Calculated properties

When the reaction AsH2C(CH3)3(g) → AsHC(CH3)3* + H* (dissociative adsorption) at neighbouring atoms of two dimers in one row (bare Si and bare Si) on otherwise H-covered Si(001)-2×1 (2.36 nm² cell) is calculated with r²SCAN+rVV10, the zero-point correction to the adsorption energy before reaction is 0.02 eV and the zero-point correction to the reaction energy (from the separated reactants to the product) is 0.02 eV. When the etch step (*O)2SiF2 + HF(g) → (*O)SiF3 + *OH (HF breaking the Si-O back bond, with a neighbouring group of the surface as the proton's relay) on α-quartz SiO2(0001) with 9.7 geminal silanols per nm² (1.44 nm² cell) is calculated with r²SCAN+rVV10, the zero-point correction to the adsorption energy before reaction is 0.09 eV and the zero-point correction to the reaction energy (from the separated reactants to the product) is 0.10 eV.